First-principles data

| crystal | space group | method | result |
|---|---|---|---|
| PbIBr2 | C2/m | r2SCAN+rVV10 | number of electrons in occupied 6s states per Pb atom 2.0; band center ε_6s − E_VBM of occupied Pb states -6.81 eV; number of electrons in occupied 6p states per Pb atom 1.4; number of electrons in occupied 5p states per I atom 5.0; band center ε_5p − E_VBM of occupied I states -1.88 eV; number of electrons in occupied 4p states per Br atom 5.4 |
| AuTe2S | #2 | r2SCAN+rVV10 | number of electrons in occupied 5d states per Au atom 9.6; occupied Au 5d band center relative to the Fermi level -4.52 eV; number of electrons in occupied 5s states per Te atom 1.9; occupied Te 5s band center relative to the Fermi level -11.42 eV; number of electrons in occupied 5p states per Te atom 4.0; occupied Te 5p band center relative to the Fermi level -3.43 eV |
| Bi2Ca2BaO7 | #139 | r²SCAN | number of electrons in occupied 5p states per Ba atom 5.9; occupied Ba 5p band center relative to the Fermi level -12.72 eV; number of electrons in occupied 6s states per Bi atom 1.4; occupied Bi 6s band center relative to the Fermi level -9.07 eV; number of electrons in occupied 6p states per Bi atom 1.2; occupied Bi 6p band center relative to the Fermi level -4.86 eV |
| Cs5As2At | I4/mcm | r2SCAN+rVV10 | number of electrons in occupied 5p states per Cs atom 6.0; band center ε_5p − E_VBM of occupied Cs states -10.29 eV; number of electrons in occupied 4s states per As atom 1.8; band center ε_4s − E_VBM of occupied As states -9.39 eV; number of electrons in occupied 4p states per As atom 4.4; band center ε_4p − E_VBM of occupied As states -1.23 eV |
| Al2InSc2 | #65 | r²SCAN | number of electrons in occupied 3p states per Al atom 2.3; occupied Al 3p band center relative to the Fermi level -2.95 eV |
| CsNp(PO4)2 | P-3 | r2SCAN+U | number of electrons in occupied 5p states per Cs atom 6.0; band center ε_5p − E_VBM of occupied Cs states -5.45 eV; number of electrons in occupied 6d states per Np atom 1.5; band center ε_6d − E_VBM of occupied Np states -4.40 eV; number of electrons in occupied 5f states per Np atom 3.5; band center ε_5f − E_VBM of occupied Np states -1.42 eV |
| PuMn2CaO6 | #8 | r2SCAN+U | number of electrons in occupied 2p states per O atom 5.0; occupied O 2p band center relative to the Fermi level -4.18 eV |
| CuPt5Mg2 | #139 | r²SCAN | number of electrons in occupied 5d states per Pt atom 9.1; occupied Pt 5d band center relative to the Fermi level -3.23 eV; number of electrons in occupied 3d states per Cu atom 9.8; occupied Cu 3d band center relative to the Fermi level -2.18 eV |